DFT results

2H-MoSe2 (P63/mmc) with C on 2.08% of the Se sites (6.7×10²⁰ cm⁻³), bulk layered crystal, periodic array of neutral dopants, at the undoped r2SCAN+rVV10 lattice, no spin-orbit coupling; TASK on r²SCAN+rVV10 geometries (remark: not checked against measurements); shift of the valence band edge on doping (aligned at the host's cores): -0.142 eV; spectral weight kept by the valence band edge: 80 %; share of the valence band edge on C: 2.7 %; shift of the conduction band edge on doping (aligned at the host's cores): -0.010 eV; spectral weight kept by the conduction band edge: 90 %; share of the conduction band edge on C: 1.3 %
SiC (polytype 3C, space group F-43m, dopant Ti, Si-site dopant occupancy 3.12%, concentration 1.5×10²¹ cm⁻³), periodically repeated neutral dopants, lattice constants fixed at the undoped r2SCAN values, no SOC; LAK on r²SCAN geometries (remark: not checked against measurements); shift of the valence band edge on doping (aligned at the host's cores): -0.101 eV; spectral weight kept by the valence band edge: 97 %; share of the valence band edge on Ti: 2.6 %; shift of the conduction band edge on doping (aligned at the host's cores): -0.022 eV; spectral weight kept by the conduction band edge: 91 %; share of the conduction band edge on Ti: 8.3 %
diamond-cubic Ge (Fd-3m) with 3.12% of its atoms replaced by Mg (1.4×10²¹ cm⁻³), periodically doped with neutral impurities, r2SCAN cell parameters from before doping, excluding SOC, CB edge read at the L point; r2SCAN meta-GGA (remark: not checked against measurements); shift of the valence band edge on doping (aligned at the host's cores): 0.324 eV; spectral weight kept by the valence band edge: 82 %; share of the valence band edge on Mg: 1.8 %; shift of the conduction band edge on doping (aligned at the host's cores): 0.145 eV; spectral weight kept by the conduction band edge: 83 %; share of the conduction band edge on Mg: 0.3 %
GaAlAs2 (space group P-4m2) in which Mg replaces 6.25% of the Al atoms (6.8×10²⁰ cm⁻³), neutral dopants arranged periodically in an ordered alloy, fixed undoped r2SCAN cell, without spin-orbit interaction; r2SCAN meta-GGA (remark: not checked against measurements); shift of the valence band edge on doping (aligned at the host's cores): 0.066 eV; spectral weight kept by the valence band edge: 97 %; share of the valence band edge on Mg: 0.5 %; shift of the conduction band edge on doping (aligned at the host's cores): 0.039 eV; spectral weight kept by the conduction band edge: 98 %; share of the conduction band edge on Mg: 0.1 %
InAlP2 (P-4m2) with Sn on 12.5% of the Al sites (1.4×10²¹ cm⁻³), ordered alloy, periodic array of neutral dopants, at the undoped r2SCAN lattice, no spin-orbit coupling; r2SCAN meta-GGA (remark: not checked against measurements; its carriers are neither clearly free nor bound); shift of the valence band edge on doping (aligned at the host's cores): -0.048 eV; spectral weight kept by the valence band edge: 97 %; share of the valence band edge on Sn: 1.1 %; spin splitting of the valence band edge (minority minus majority): 0.027 eV; shift of the conduction band edge on doping (aligned at the host's cores): -0.066 eV; spectral weight kept by the conduction band edge: 98 %
germanium (space group Fd-3m) substitutionally doped with cadmium to 6.8×10²⁰ atoms/cm³ (1.56 atomic percent), periodically doped with neutral impurities, r2SCAN cell parameters from before doping, excluding SOC, CB edge read at the L point; r2SCAN meta-GGA (remark: not checked against measurements); shift of the valence band edge on doping (aligned at the host's cores): 0.275 eV; spectral weight kept by the valence band edge: 80 %; share of the valence band edge on Cd: 6.2 %; shift of the conduction band edge on doping (aligned at the host's cores): 0.073 eV; spectral weight kept by the conduction band edge: 93 %; share of the conduction band edge on Cd: 0.4 %
lutetium-doped β-Ga2O3 (C2/m) at a doping level of 6.3×10²⁰ cm⁻³ (1.67% of the gallium sites), neutral dopants periodically arranged on sites with 6-fold oxygen coordination, undoped lattice constants from r2SCAN, SOC omitted; LAK on r²SCAN geometries (remark: not checked against measurements); shift of the valence band edge on doping (aligned at the host's cores): -0.008 eV; spectral weight kept by the valence band edge: 99 %; share of the valence band edge on Lu: 0.1 %; shift of the conduction band edge on doping (aligned at the host's cores): 0.056 eV; spectral weight kept by the conduction band edge: 98 %; share of the conduction band edge on Lu: 0.5 %
N-substituted ZnTe (F-43m, 3.12% N occupancy on the Te site, 5.6×10²⁰ cm⁻³), neutral dopants in a periodic supercell, lattice constants fixed at the undoped r2SCAN+rVV10 values, without SOC; TASK on r²SCAN geometries (remark: not checked against measurements); shift of the valence band edge on doping (aligned at the host's cores): -0.016 eV; spectral weight kept by the valence band edge: 94 %; share of the valence band edge on N: 1.4 %; shift of the conduction band edge on doping (aligned at the host's cores): -0.565 eV; spectral weight kept by the conduction band edge: 51 %; share of the conduction band edge on N: 5.8 %
2H-MoS2 (P63/mmc) substitutionally doped with chlorine to 7.7×10²⁰ cm⁻³ (2.08% of the sulfur sites), bulk layered crystal, periodic neutral dopants, undoped r2SCAN+rVV10 lattice, site symmetry m, no SOC; LAK on r²SCAN+rVV10 geometries (remark: not checked against measurements; another form is close in energy, and other methods may prefer it); shift of the valence band edge on doping (aligned at the host's cores): -0.018 eV; spectral weight kept by the valence band edge: 98 %; share of the valence band edge on Cl: 0.2 %; spin splitting of the valence band edge (minority minus majority): 0.023 eV; shift of the conduction band edge on doping (aligned at the host's cores): -0.031 eV; spectral weight kept by the conduction band edge: 82 %
heavily magnesium-doped BAs (F-43m, 2.3×10²¹ dopant atoms/cm³ on 6.25% of the boron sites), periodically repeated neutral dopants, lattice constants fixed at the undoped r2SCAN values, no SOC; LAK on r²SCAN geometries (remark: not checked against measurements); shift of the valence band edge on doping (aligned at the host's cores): 0.434 eV; spectral weight kept by the valence band edge: 76 %; share of the valence band edge on Mg: 2.8 %; shift of the conduction band edge on doping (aligned at the host's cores): 0.150 eV; spectral weight kept by the conduction band edge: 91 %; share of the conduction band edge on Mg: 1.5 %
InGaZnO4 (R3m) with B on 6.25% of the In sites (7.7×10²⁰ cm⁻³), crystal with Ga and Zn in separate layers, periodic array of neutral dopants, at the undoped r2SCAN lattice, site symmetry 3m, no spin-orbit coupling; r2SCAN meta-GGA (remark: not checked against measurements; another form is close in energy, and other methods may prefer it); shift of the valence band edge on doping (aligned at the host's cores): 0.019 eV; spectral weight kept by the valence band edge: 97 %; share of the valence band edge on B: 0.0 %; shift of the conduction band edge on doping (aligned at the host's cores): -0.003 eV; spectral weight kept by the conduction band edge: 96 %; share of the conduction band edge on B: 0.4 %
Sb-substituted InAs (F-43m, 1.56% Sb occupancy on the As site, 2.8×10²⁰ cm⁻³), neutral dopants in a periodic supercell, lattice constants fixed at the undoped r2SCAN+rVV10 values, without SOC; TASK on r²SCAN geometries (remark: not checked against measurements); shift of the valence band edge on doping (aligned at the host's cores): 0.021 eV; spectral weight kept by the valence band edge: 99 %; share of the valence band edge on Sb: 3.4 %; shift of the conduction band edge on doping (aligned at the host's cores): 0.021 eV; spectral weight kept by the conduction band edge: 99 %; share of the conduction band edge on Sb: 0.6 %
O-substituted AlP (F-43m, 3.12% O occupancy on the P site, 7.6×10²⁰ cm⁻³), regular array of uncharged dopant atoms, r2SCAN-optimized cell of the undoped host, site point group 3m, spin-orbit effects omitted; r2SCAN meta-GGA (remark: not checked against measurements); shift of the valence band edge on doping (aligned at the host's cores): -0.024 eV; spectral weight kept by the valence band edge: 91 %; share of the valence band edge on O: 0.5 %; spin splitting of the valence band edge (minority minus majority): 0.010 eV; shift of the conduction band edge on doping (aligned at the host's cores): 0.029 eV; spectral weight kept by the conduction band edge: 86 %
heavily aluminum-doped InP (F-43m, 1.2×10²¹ dopant atoms/cm³ on 6.25% of the indium sites), neutral dopants in a periodic supercell, lattice constants fixed at the undoped r2SCAN+rVV10 values, without SOC; r2SCAN meta-GGA (remark: not checked against measurements); shift of the valence band edge on doping (aligned at the host's cores): -0.045 eV; spectral weight kept by the valence band edge: 97 %; share of the valence band edge on Al: 0.6 %; shift of the conduction band edge on doping (aligned at the host's cores): 0.019 eV; spectral weight kept by the conduction band edge: 100 %; share of the conduction band edge on Al: 1.5 %
C-substituted AlAs (F-43m, 3.12% C occupancy on the As site, 6.8×10²⁰ cm⁻³), periodically repeated neutral dopants, lattice constants fixed at the undoped r2SCAN values, no SOC; r2SCAN meta-GGA (remark: not checked against measurements); shift of the valence band edge on doping (aligned at the host's cores): 0.063 eV; spectral weight kept by the valence band edge: 98 %; share of the valence band edge on C: 1.6 %; shift of the conduction band edge on doping (aligned at the host's cores): 0.032 eV; spectral weight kept by the conduction band edge: 97 %; share of the conduction band edge on C: 1.3 %
Hg-substituted InP (F-43m, 1.56% Hg occupancy on the In site, 3.1×10²⁰ cm⁻³), neutral dopants in a periodic supercell, lattice constants fixed at the undoped r2SCAN+rVV10 values, without SOC; TASK on r²SCAN geometries (remark: not checked against measurements); shift of the valence band edge on doping (aligned at the host's cores): 0.089 eV; spectral weight kept by the valence band edge: 89 %; share of the valence band edge on Hg: 3.6 %; shift of the conduction band edge on doping (aligned at the host's cores): 0.017 eV; spectral weight kept by the conduction band edge: 100 %; share of the conduction band edge on Hg: 0.6 %
rutile GeO2:Si (P42/mnm) with Si_Ge on 4.17% of Ge sites, 1.5×10²¹ cm⁻³, periodically repeated neutral dopants, lattice constants fixed at the undoped r2SCAN values, no SOC; LAK on r²SCAN geometries (remark: not checked against measurements); shift of the valence band edge on doping (aligned at the host's cores): 0.030 eV; spectral weight kept by the valence band edge: 99 %; share of the valence band edge on Si: 0.0 %; shift of the conduction band edge on doping (aligned at the host's cores): 0.023 eV; spectral weight kept by the conduction band edge: 100 %; share of the conduction band edge on Si: 1.2 %
InGaZnO4 (R3m) with Pb on 11.1% of the In sites (1.4×10²¹ cm⁻³), crystal with Ga and Zn in separate layers, periodic array of neutral dopants, at the undoped r2SCAN lattice, no spin-orbit coupling; r2SCAN meta-GGA (remark: not checked against measurements; its carriers are neither clearly free nor bound); shift of the valence band edge on doping (aligned at the host's cores): 0.006 eV; spectral weight kept by the valence band edge: 99 %; share of the valence band edge on Pb: 0.0 %; spin splitting of the valence band edge (minority minus majority): 0.007 eV
heavily magnesium-doped SiGe (F-43m, 1.5×10²¹ dopant atoms/cm³ on 6.25% of the germanium sites), neutral dopants arranged periodically in an ordered alloy, fixed undoped r2SCAN cell, without spin-orbit interaction; TASK on r²SCAN geometries (remark: not checked against measurements); shift of the valence band edge on doping (aligned at the host's cores): 0.476 eV; spectral weight kept by the valence band edge: 75 %; share of the valence band edge on Mg: 2.7 %; shift of the conduction band edge on doping (aligned at the host's cores): 0.158 eV; spectral weight kept by the conduction band edge: 94 %; share of the conduction band edge on Mg: 0.7 %
AlP (F-43m) with C on 6.25% of the P sites (1.5×10²¹ cm⁻³), periodic array of neutral dopants, at the undoped r2SCAN lattice, no spin-orbit coupling; LAK on r²SCAN geometries (remark: not checked against measurements); shift of the valence band edge on doping (aligned at the host's cores): 0.147 eV; spectral weight kept by the valence band edge: 98 %; share of the valence band edge on C: 4.3 %; shift of the conduction band edge on doping (aligned at the host's cores): 0.122 eV; spectral weight kept by the conduction band edge: 98 %; share of the conduction band edge on C: 1.8 %
α-Ga2O3 (R-3c) with Nb on 1.56% of the Ga sites (6.5×10²⁰ cm⁻³), periodic array of neutral dopants, at the undoped r2SCAN lattice, no spin-orbit coupling; LAK on r²SCAN geometries (remark: not checked against measurements; dopant states pin the Fermi level, so the carrier count is an estimate); shift of the valence band edge on doping (aligned at the host's cores): -0.017 eV; spectral weight kept by the valence band edge: 98 %; share of the valence band edge on Nb: 0.1 %; spin splitting of the valence band edge (minority minus majority): 0.003 eV; shift of the conduction band edge on doping (aligned at the host's cores): 0.053 eV; spectral weight kept by the conduction band edge: 98 %
heavily carbon-doped BP (F-43m, 1.3×10²¹ dopant atoms/cm³ on 3.12% of the boron sites), periodically repeated neutral dopants, lattice constants fixed at the undoped r2SCAN values, no SOC; TASK on r²SCAN geometries (remark: not checked against measurements); shift of the valence band edge on doping (aligned at the host's cores): -0.086 eV; spectral weight kept by the valence band edge: 99 %; share of the valence band edge on C: 1.2 %; shift of the conduction band edge on doping (aligned at the host's cores): -0.142 eV; spectral weight kept by the conduction band edge: 93 %; share of the conduction band edge on C: 4.2 %
heavily thallium-doped Si3Ge (P-4m2) with 12.5% germanium-site substitution (1.5×10²¹ cm⁻³), neutral dopants arranged periodically in an ordered alloy, fixed undoped r2SCAN cell, without spin-orbit interaction; r2SCAN meta-GGA (remark: not checked against measurements); shift of the valence band edge on doping (aligned at the host's cores): 0.343 eV; spectral weight kept by the valence band edge: 82 %; share of the valence band edge on Tl: 11 %; shift of the conduction band edge on doping (aligned at the host's cores): 0.062 eV; spectral weight kept by the conduction band edge: 95 %; share of the conduction band edge on Tl: 6.7 %
InGaZnO4 (space group R3m) doped with 1.4×10²¹ cm⁻³ Ce on 11.1% of the In sites, crystalline, Ga and Zn in distinct layers, ordered neutral dopants, lattice constants fixed at pristine r2SCAN values, SOC neglected; HSE06 on r²SCAN geometries (remark: not checked against measurements); shift of the valence band edge on doping (aligned at the host's cores): -0.001 eV; spectral weight kept by the valence band edge: 97 %; share of the valence band edge on Ce: 0.2 %; spin splitting of the valence band edge (minority minus majority): 0.001 eV; shift of the conduction band edge on doping (aligned at the host's cores): 0.174 eV; spectral weight kept by the conduction band edge: 92 %
Ia-3 phase of In2O3 with lutetium incorporated at 1.56% of its indium sites (4.8×10²⁰ dopants per cm³), neutral dopants periodically arranged on sites of symmetry 2 with 6-fold oxygen coordination, undoped lattice constants from r2SCAN, SOC omitted; r2SCAN meta-GGA (remark: not checked against measurements; another form is close in energy, and other methods may prefer it); shift of the valence band edge on doping (aligned at the host's cores): -0.005 eV; spectral weight kept by the valence band edge: 98 %; share of the valence band edge on Lu: 0.1 %; shift of the conduction band edge on doping (aligned at the host's cores): 0.042 eV; spectral weight kept by the conduction band edge: 99 %; share of the conduction band edge on Lu: 0.5 %
bulk ZnO (P63mc) in which phosphorus occupies 6.25% of the zinc positions (impurity density 2.6×10²¹ cm⁻³), neutral dopants repeated periodically, r2SCAN lattice constants of the undoped host, site symmetry m (Cs), SOC neglected; TASK on r²SCAN geometries (remark: not checked against measurements); shift of the valence band edge on doping (aligned at the host's cores): -0.014 eV; spectral weight kept by the valence band edge: 62 %; share of the valence band edge on P: 0.9 %; shift of the conduction band edge on doping (aligned at the host's cores): 0.393 eV; spectral weight kept by the conduction band edge: 74 %; share of the conduction band edge on P: 8.7 %
GaSb (F-43m) with Ge on 1.56% of the Ga sites (2.7×10²⁰ cm⁻³), periodic array of neutral dopants, at the undoped r2SCAN+rVV10 lattice, no spin-orbit coupling; TASK on r²SCAN geometries (remark: not checked against measurements); shift of the valence band edge on doping (aligned at the host's cores): -0.022 eV; spectral weight kept by the valence band edge: 100 %; share of the valence band edge on Ge: 0.2 %
InSb (F-43m) with C on 3.12% of the Sb sites (4.5×10²⁰ cm⁻³), periodic array of neutral dopants, at the undoped r2SCAN+rVV10 lattice, no spin-orbit coupling; r2SCAN meta-GGA (remark: not checked against measurements; the doped cell's gap is inverted); shift of the valence band edge on doping (aligned at the host's cores): 0.010 eV; spectral weight kept by the valence band edge: 96 %; share of the valence band edge on C: 1.2 %; shift of the conduction band edge on doping (aligned at the host's cores): -0.218 eV; spectral weight kept by the conduction band edge: 84 %; share of the conduction band edge on C: 2.8 %
InGaZnO4 (space group R3m) doped with 1.4×10²¹ cm⁻³ Lu on 11.1% of the Ga sites, crystalline, Ga and Zn in distinct layers, ordered neutral dopants, lattice constants fixed at pristine r2SCAN values, SOC neglected; TASK on r²SCAN geometries (remark: not checked against measurements); shift of the valence band edge on doping (aligned at the host's cores): 0.011 eV; spectral weight kept by the valence band edge: 98 %; share of the valence band edge on Lu: 0.3 %; shift of the conduction band edge on doping (aligned at the host's cores): 0.119 eV; spectral weight kept by the conduction band edge: 96 %; share of the conduction band edge on Lu: 1.3 %
γ-InSe:Cl (R3m) with 6.25% of Se replaced by Cl (1.1 × 10^21 cm^-3), bulk layered host, neutral dopant superlattice, site next to 3 In on the +z side of its layer, pristine r2SCAN+rVV10 lattice constants, without spin-orbit coupling; TASK on r²SCAN+rVV10 geometries (remark: not checked against measurements; its carriers are neither clearly free nor bound); shift of the valence band edge on doping (aligned at the host's cores): -0.125 eV; spectral weight kept by the valence band edge: 94 %; share of the valence band edge on Cl: 2.3 %; spin splitting of the valence band edge (minority minus majority): 0.029 eV
heavily oxygen-doped BP (F-43m, 1.3×10²¹ dopant atoms/cm³ on 3.12% of the phosphorus sites), regular array of uncharged dopant atoms, r2SCAN-optimized cell of the undoped host, site point group 3m, spin-orbit effects omitted; LAK on r²SCAN geometries (remark: not checked against measurements); shift of the valence band edge on doping (aligned at the host's cores): -0.117 eV; spectral weight kept by the valence band edge: 84 %; share of the valence band edge on O: 1.9 %; spin splitting of the valence band edge (minority minus majority): 0.051 eV; shift of the conduction band edge on doping (aligned at the host's cores): 0.059 eV; spectral weight kept by the conduction band edge: 85 %
Mn-doped SnO2 (P42/mnm, 4.17% of Sn sites substituted, 1.1×10²¹ cm⁻³), periodically repeated neutral dopants, lattice constants fixed at the undoped r2SCAN values, no SOC; LAK on r²SCAN geometries (remark: not checked against measurements); shift of the valence band edge on doping (aligned at the host's cores): 0.070 eV; spectral weight kept by the valence band edge: 95 %; share of the valence band edge on Mn: 0.0 %; spin splitting of the valence band edge (minority minus majority): 0.028 eV